[r2SCAN-D4/SMD//B3LYP-D4] the aqueous cleavage of the Si-O bond of SiF3-OPO(OH)2 (a cluster model of phosphosilicate glass) by water, 3 further explicit waters, in pure water, associative path (remark: this method missed its lab check; the change with temperature is unreliable): log10 of the Eyring rate constant per bond (s⁻¹) in pure water at 80 °C = 10.2, log10 of the Eyring rate constant per bond (s⁻¹) in pure water at 160 °C = 10.8